DFT results

r²SCAN run on HfZrC in P3m1, neutral Hf vacancy, 27-atom cell finished: density of states within about 0.4 eV of the Fermi level = 0.684 states/eV per atom